First-principles data

At the HSE06//r2SCAN+rVV10 level, the reaction OH(surface) + 1/2 F2(g) → F(surface) + 1/2 O2(g) + 1/2 H2(g) on structurally rearranged OH-functionalized amorphous SiO2 surface following OH-to-F ligand exchange at 2.8 nm⁻² (1.45 nm^2 surface supercell) (remark: not checked against measurements; one patch of a glass that a learned potential made) shows a coverage-averaged reaction energy, 0 → this coverage of -0.66 eV.
At the RPBE//r2SCAN+rVV10 level, the reaction HI(g) → I(surface) + 1/2 H2(g) on initially unpassivated iridium (111) surface with iodine adsorbed to an areal density of 11.8 atoms/nm² (0.76 nm^2 surface supercell) (remark: r2SCAN+rVV10 missed its lab check; a rebuilt layer, which a real surface needn't reach) shows a coverage-averaged reaction energy, 0 → this coverage of -0.31 eV.
According to r2SCAN+rVV10, the reaction 1/2 O2(g) → O(surface) on initially unpassivated platinum (111) surface with oxygen adsorbed to an areal density of 11.2 atoms/nm² (0.80 nm^2 surface supercell) (remark: this method missed its lab check; a rebuilt layer, which a real surface needn't reach; r2SCAN+rVV10's magnetism here may be an artefact) has a coverage-averaged reaction energy, 0 → this coverage of -1.00 eV and a mean reaction energy between 7.5 nm⁻² and this coverage of -0.82 eV.
At the r2SCAN+rVV10 level, the reaction N(surface) + 3/2 Cl2(g) → 3 Cl(surface) + 1/2 N2(g) on Cl-substituted β-Si3N4(10-10) (3.0 N nm⁻² removed from the bare surface, 3 Cl added per N removed) (1.32 nm^2 surface supercell) (remark: not checked against measurements; a rebuilt layer, which a real surface needn't reach; this coverage is unstable against its neighbours, or a lower structure was missed) shows a coverage-averaged reaction energy, 0 → this coverage of -5.87 eV.
At the r2SCAN+rVV10 level, the reaction O(surface) + 2 HCl(g) → 2 Cl(surface) + H2O(g) on initially bare NiO(100), after replacing 0.7 O per nm² by 2 Cl each (1.38 nm² cell) (remark: not checked against measurements) shows a coverage-averaged reaction energy, 0 → this coverage of -1.30 eV.
According to r2SCAN+rVV10, the reaction 1/2 Br2(g) → Br(surface) on initially bare Al(110), after adsorbing 17.8 Br per nm² (0.90 nm² cell) (remark: this method missed its lab check; a rebuilt layer, which a real surface needn't reach) has a coverage-averaged reaction energy, 0 → this coverage of -1.82 eV and a mean reaction energy between 13.3 nm⁻² and this coverage of -1.29 eV.
At the r2SCAN+rVV10 level, the reaction HF(g) → HF(surface, split or whole) on hydroxyl-covered (111) facet of bixbyite-structured In2O3 carrying 3.4 bridged OH groups per square nanometer, after taking up 4.5 HF per square nanometer (1.78 nm^2 surface supercell) (remark: not checked against measurements; a rebuilt layer, which a real surface needn't reach) shows a coverage-averaged reaction energy, 0 → this coverage of -1.48 eV and a mean reaction energy between 3.4 nm⁻² and this coverage of -1.30 eV.
According to rev-vdW-DF2//r2SCAN+rVV10, the reaction N(g) → N(surface) on initially unpassivated molybdenum (100) surface with nitrogen adsorbed to an areal density of 10.1 atoms/nm² (0.79 nm^2 surface supercell) (remark: r2SCAN+rVV10 missed its lab check; a rebuilt layer, which a real surface needn't reach; r2SCAN+rVV10's magnetism here may be an artefact) has a coverage-averaged reaction energy, 0 → this coverage of -7.20 eV.